{"formula": "amorphous SiO₂ with 4.1 OH/nm²", "case": "reaction O-H* + CoCp2 → O-Co(C5H5)* + CpH (CoCp2 = bis(cyclopentadienyl)cobalt) at a full inhibitor layer of (dimethylamino)trimethylsilane (bound by SiMe3(NMe2) + H* → SiC3H9* + C2H7N; 2.8 per nm²), cell footprint 1.45 nm², gas pressure set to 10 Pa", "xc": "transition-state theory on HSE06-D3(BJ)//r²SCAN+rVV10", "remark": "not checked against measurements; a higher saddle may lie on the way; a spectator ligand has slipped on or left its metal; from a constrained structure, not a true saddle; one patch of a glass that a learned potential made; the slab has a lower form; with estimated vibrations", "common logarithm of the rate coefficient for the reverse process (per second) at 250 °C": 10.2}
{"formula": "clean W(110) surface", "case": "reaction [C5H14NSi]* + Mo(NtBu)2(NMe2)2 → NMe2* + [C5H14NSi]Mo(NtBu)2(NMe2)* (Mo(NtBu)2(NMe2)2 = bis(tert-butylimido)bis(dimethylamido)molybdenum) at a full inhibitor layer of (dimethylamino)trimethylsilane (bound by SiMe3(NMe2) → SiC5H14N* + ½ H2; 2.0 per nm²), cell footprint 1.48 nm², gas pressure set to 10 Pa", "xc": "transition-state theory on rev-vdW-DF2//r²SCAN+rVV10", "remark": "not checked against measurements; with estimated vibrations", "common logarithm of the rate coefficient for the reverse process (per second) at 250 °C": -1.4}
{"formula": "bare Cu(111)", "case": "reaction [C4H10O3P]* + HfCp(NMe2)3 → NMe2* + [C4H10O3P]Hf(C5H5)(NMe2)2* (HfCp(NMe2)3 = (cyclopentadienyl)tris(dimethylamido)hafnium) at a full inhibitor layer of butylphosphonic acid (bound by BuPO3H2 → PC4H10O3* + ½ H2; 5.4 per nm²), 1.48 nm² cell, gas at 10 Pa", "xc": "transition-state theory on optB88-vdW//r²SCAN+rVV10", "remark": "not checked against measurements; a higher saddle may lie on the way; a product has no bond to the surface, and might desorb; a surface atom is drawn up, over an unknown barrier; an inhibitor lifts off the surface, over an unknown barrier; from a constrained structure, not a true saddle; the true top may be higher; with estimated vibrations", "common logarithm of the rate coefficient for the reverse process (per second) at 250 °C": 11.4}
{"formula": "bare Ru(0001)", "case": "reaction RuCp2 → C10H9Ru* + H* (by C-H scission; RuCp2 = bis(cyclopentadienyl)ruthenium) at a full inhibitor layer of ethanol (bound by EtOH → C2H5O* + ½ H2; 5.7 per nm²), 1.57 nm² cell, gas at 10 Pa", "xc": "transition-state theory on r²SCAN+rVV10", "remark": "not checked against measurements; an unconfirmed saddle; the inhibitors move aside, over an unknown barrier; with estimated vibrations", "common logarithm of the rate coefficient for the reverse process (per second) at 250 °C": 7.2, "log10 of the fraction of impinging molecules that react at 250 °C": -7.9}
{"formula": "bare C54-phase TiSi₂(001)", "case": "reaction MoO2Cl2 → MoO2Cl* + Cl* at a full inhibitor layer of butanal (bound by butanal → C4H7O* + H*; 3.8 per nm²), less one molecule per cell,, cell footprint 1.57 nm², gas pressure set to 10 Pa", "xc": "transition-state theory on r²SCAN+rVV10", "remark": "not checked against measurements; an unconfirmed saddle; other bonds change too; the inhibitors move aside, over an unknown barrier; the slab has a lower form; with estimated vibrations", "common logarithm of the rate coefficient for the reverse process (per second) at 400 °C": 2.0}
{"formula": "a-Si₃N₄ surface bearing 4.3 NH₂ groups and 4.3 NH groups per nm²", "case": "reaction N-H* + Hf(OtBu)4 → N-Hf(OtBu)3* + tBuOH (Hf(OtBu)4 = tetrakis(tert-butoxo)hafnium) at a full inhibitor layer of acetic acid (bound by AcOH + NH2* → C2H3O2* + NH3; 4.3 per nm²), less one molecule per cell,, cell footprint 1.16 nm², gas pressure set to 10 Pa", "xc": "transition-state theory on ωB97M-V//r²SCAN+rVV10", "remark": "not checked against measurements; its edge-sharing tetrahedra may be unusually reactive; one patch of a glass that a learned potential made; the slab has a lower form; with estimated vibrations", "common logarithm of the rate coefficient for the reverse process (per second) at 250 °C": 8.7, "log10 of the fraction of impinging molecules that react at 250 °C": -18.6}
{"formula": "pristine TiN(100)", "case": "reaction [CHO2]* + MoCl5 → Cl* + [CHO2]MoCl4* at a full inhibitor layer of HCOOH (bound by HCOOH → CHO2* + ½ H2; 5.6 per nm²), cell footprint 1.78 nm², gas pressure set to 10 Pa", "xc": "transition-state theory on optB88-vdW//r²SCAN+rVV10", "remark": "not checked against measurements; each molecule is taken to wait as the bound ion; from a constrained structure, not a true saddle; its electronic state is in doubt; with estimated vibrations", "common logarithm of the rate coefficient for the reverse process (per second) at 400 °C": 5.1}
{"formula": "amorphous HfO₂ with 6.7 OH/nm²", "case": "reaction [C6H5S]* + HfCl4 → Cl* + [C6H5S]HfCl3 at a full inhibitor layer of benzenethiol (bound by PhSH + OH* → C6H5S* + H2O; 4.2 per nm²), less one molecule per cell,, cell footprint 1.19 nm², gas pressure set to 10 Pa", "xc": "transition-state theory on HSE06-D3(BJ)//r²SCAN+rVV10", "remark": "not checked against measurements; from a constrained structure, not a true saddle; in the adsorbed product the ligand only bridges to the surface; one patch of a glass that a learned potential made; the products lie above the transition state; with estimated vibrations", "common logarithm of the rate coefficient for the reverse process (per second) at 250 °C": 10.4}
{"formula": "clean Mo(110) surface", "case": "reaction CH3S* → CH3* + S* at a full inhibitor layer of methanethiol (bound by MeSH → CH3S* + ½ H2; 7.8 per nm²), 1.54 nm² periodic slab model", "xc": "transition-state theory on optB88-vdW//r²SCAN+rVV10", "remark": "r2SCAN+rVV10 missed its lab check on layers' densities and losses; the products may lie far above their lowest places", "common logarithm of the rate coefficient for the reverse process (per second) at 250 °C": 5.2}
{"formula": "hydroxylated monoclinic ZrO2(-111), with 4.5 bridging OH per nm²", "case": "reaction O-H* + HfCl4 → O-HfCl3* + HCl, 1.33 nm² cell, gas at 10 Pa", "xc": "transition-state theory on HSE06-D3(BJ)//r²SCAN+rVV10", "remark": "r2SCAN+rVV10 missed its lab check on sticking probabilities; a higher saddle may lie on the way; an unconfirmed saddle; the saddle covers only part of the step; the saddle may be that of another motion; with estimated vibrations", "common logarithm of the rate coefficient for the reverse process (per second) at 250 °C": 11.1, "log10 of the fraction of impinging molecules that react at 250 °C": 0.0}
{"formula": "amorphous Ta₂O₅ with 4.7 OH/nm²", "case": "reaction [C2H5O]* + HfCl4 → Cl* + [C2H5O]HfCl3 at a full inhibitor layer of ethanol (bound by EtOH + OH* → C2H5O* + H2O; 4.7 per nm²), cell footprint 1.27 nm², gas pressure set to 10 Pa", "xc": "transition-state theory on optB88-vdW//r²SCAN+rVV10", "remark": "not checked against measurements; from a constrained structure, not a true saddle; in the adsorbed product the ligand only bridges to the surface; one patch of a glass that a learned potential made; the products lie above the transition state; the slab has a lower form; the top may be a constrained point on the way into the layer; with estimated vibrations", "common logarithm of the rate coefficient for the reverse process (per second) at 250 °C": 3.3}
{"formula": "amorphous Al₂O₃ bearing 7.2 fluorine atoms per square nanometer", "case": "reaction F* + HfCl4 → Cl* + HfFCl3, cell footprint 1.11 nm², gas pressure set to 10 Pa", "xc": "transition-state theory on HSE06-D3(BJ)//r²SCAN+rVV10", "remark": "r2SCAN+rVV10 missed its lab check on sticking probabilities; a higher saddle may lie on the way; a lower path may exist; one patch of a glass that a learned potential made; other bonds change too; the saddle may be that of another motion; the slab has a lower form; with estimated vibrations", "common logarithm of the rate coefficient for the reverse process (per second) at 250 °C": 4.6, "log10 of the fraction of impinging molecules that react at 250 °C": -0.1}
{"formula": "amorphous InGaZnO₄ with 6.9 OH/nm²", "case": "reaction [C4H9S]* + HfCl4 → Cl* + [C4H9S]HfCl3 at a full inhibitor layer of butanethiol (bound by BuSH + OH* → C4H9S* + H2O; 5.2 per nm²), cell footprint 1.16 nm², gas pressure set to 10 Pa", "xc": "transition-state theory on HSE06-D3(BJ)//r²SCAN+rVV10", "remark": "not checked against measurements; from a constrained structure, not a true saddle; in the adsorbed product the ligand only bridges to the surface; one patch of a glass that a learned potential made; the slab has a lower form; with estimated vibrations", "common logarithm of the rate coefficient for the reverse process (per second) at 250 °C": 6.0}
{"formula": "Cu₂O(100) slab with 5.6 bridge-bonded OH per nm² (native Cu oxide model)", "case": "reaction [C5H7O2]* + HfCl4 → Cl* + [C5H7O2]HfCl3* at a full inhibitor layer of acetylacetone (enol) (bound by Hacac + OH* → C5H7O2* + H2O; 2.8 per nm²), cell footprint 1.43 nm², gas pressure set to 10 Pa", "xc": "transition-state theory on HSE06-D3(BJ)//r²SCAN+rVV10", "remark": "not checked against measurements; a product has no bond to the surface, and might desorb; from a constrained structure, not a true saddle; other bonds change too; with estimated vibrations", "common logarithm of the rate coefficient for the reverse process (per second) at 250 °C": 0.9}
{"formula": "amorphous TiO₂ with 4.1 OH/nm²", "case": "reaction O-H* + MoCl5 → O-MoCl4* + HCl, cell footprint 1.46 nm², gas pressure set to 10 Pa", "xc": "transition-state theory on HSE06-D3(BJ)//r²SCAN+rVV10", "remark": "r2SCAN+rVV10 missed its lab check on sticking probabilities; one patch of a glass that a learned potential made; with estimated vibrations", "common logarithm of the rate coefficient for the reverse process (per second) at 250 °C": 3.8, "log10 of the fraction of impinging molecules that react at 250 °C": 0.0}
{"formula": "wz-CoO(0001) with 5.7 bridging OH nm⁻², as a model of the native oxide on cobalt", "case": "reaction [C4H9S]* + MoCl5 → Cl* + [C4H9S]MoCl4 at a full inhibitor layer of butanethiol (bound by BuSH + OH* → C4H9S* + H2O; 5.7 per nm²), less one molecule per cell,, cell footprint 1.40 nm², gas pressure set to 10 Pa", "xc": "transition-state theory on optB88-vdW//r²SCAN+rVV10", "remark": "not checked against measurements; from a constrained structure, not a true saddle; in the adsorbed product the ligand only bridges to the surface; its electronic state is in doubt; other bonds change too; the top may be a constrained point on the way into the layer; this method nearly closes the oxide's gap; with estimated vibrations", "common logarithm of the rate coefficient for the reverse process (per second) at 400 °C": 2.0}